Task: estimate the r²SCAN result for sample 16 of silicon contacted by amorphous Ti₀.₅₀Si₀.₅₀ with the Si atom at site 2 of plane 2 (adjacent to 1 Ti and 3 Si) replaced by B.
Answer: ΔV (doped − undoped) -12.9 Å^3, residual energy after dopant removal 0.00025 eV and size of the volume change retained after the dopant is taken out 0.32 Å^3